Simulation summary

bare NiSi(010), in the setting Pnma, whose b is the shortest axis, surface Ni atom (bonded to H and 4 Si, and to Al of the adsorbate; 0.2 Å above the adsorbate-free surface's top heavy atom) beside intact adsorbed AlH3(NMe3), coverage 0.89 per nm²
functional: r2SCAN ΔSCF on r2SCAN+rVV10 geometries
remark: its lab check passed, but had no case like this; the thin slab distorts; the surface is metastable, as it has a lower form; its calibration, in a metal, may not carry over; at best metastable, as a reacted form is lower
Fermi-referenced Ni 2p3/2 XPS binding energy calibrated to a single measured peak: 853.45 eV

bare NiAl(110), surface Ni atom (bonded to 6 Al and 4 Ni, and to C of the adsorbate; 0.1 Å below the adsorbate-free surface's top heavy atom) beside intact adsorbed COS, coverage 1.08 per nm²
functional: r2SCAN ΔSCF on r2SCAN+rVV10 geometries
remark: its lab check passed, but had no case like this; at best metastable, as a reacted form is lower
Fermi-referenced Ni 2p3/2 XPS binding energy calibrated to a single measured peak: 853.06 eV
Ni 2p3/2 CLS relative to the substrate component: 0.19 eV
initial-state contribution to the Ni 2p3/2 core-level shift relative to the substrate peak: 0.27 eV
final-state component of the Ni 2p3/2 CLS (referenced to the substrate line): -0.08 eV